Simulation summary

* ordered In₀.₅Al₀.₅N [Cm, no. 8], +1.6% (001) biaxial strain, out-of-plane dimension fixed: PBEsol me* 0.14 m_e
* MgZn7O8 [Cm], +1% uniaxial strain along [100]: PBEsol me* 0.17 m_e
* CaSc₂Sn₂ [P4mm, no. 99]: r2SCAN me* 0.54 m_e
* W2Se3S, sheet: PBEsol (remark: doubtful) me* 0.45 m_e
* HfNiSi [F-43m, no. 216], (001) in-plane biaxial strain of +3%: PBE me* 0.84 m_e
* CdCrMnO4 [C2/c]: PBEsol me* 1.65 m_e
* Cd₄SSeTe₂ [Pm, no. 6], P = 0.5 GPa: PBE me* 0.06 m_e
* ilmenite MgSnO₃: PBE me* 0.26 m_e